DFT results

At the scalar-relativistic CCSD(T) level, an isolated neutral Br–Hf atom pair (lowest electronic state found, head-on collision, vs. center-of-mass energy) (remark: not checked against measurements; lacks spin-orbit coupling, which matters here) shows a minimum internuclear distance at a collision energy of 10 eV of 1.655 Å, a minimum internuclear distance at a collision energy of 30 eV of 1.444 Å and a minimum internuclear distance at a collision energy of 100 eV of 1.164 Å.